crystal	symmetry	system	expt.	theory	result
orthorhombic In<sub>2</sub>AlAs<sub>2</sub>Sb	Imm2	uniaxial strain ∥ [001]: -2%	-	LDA	lattice constant a 4.303 Å; lattice constant b 4.329 Å; lattice constant c 17.76 Å; density 5.301 g/cm³; mean distance to the nearest neighbour 2.575 Å; shortest distance from As to its first shell of neighbours 2.496 Å
fcc Ti	-	-	Ti (P63/mmc): density = 4540 kg/m³ (at STP); Ti (fcc, Fm-3m): a = 4.116 Å (film, nanostructure, nanocrystalline, ECR plasma sputtered on NaCl, X-ray and electron diffraction)	PBE	lattice constant a 4.113 Å; density 4.568 g/cm³; mean distance to the nearest neighbour 2.909 Å; shortest distance from Ti to another atom 2.909 Å
monoclinic SnGe<sub>3</sub>Se<sub>2</sub>S<sub>2</sub>	Pm	+3% isotropic strain within the (001) plane	-	rev-vdW-DF2	lattice constant a 4.466 Å; lattice constant b 3.989 Å; lattice constant c 10.87 Å; density 4.793 g/cm³; mean distance to the nearest neighbour 2.516 Å; shortest distance from Se to its first shell of neighbours 2.626 Å
monoclinic La<sub>7</sub>Co<sub>4</sub>C<sub>9</sub>	C2/m	-	-	PBE	lattice constant a 11.72 Å; lattice constant b 5.409 Å; lattice constant c 11.50 Å; β of the conventional cell 112.1 °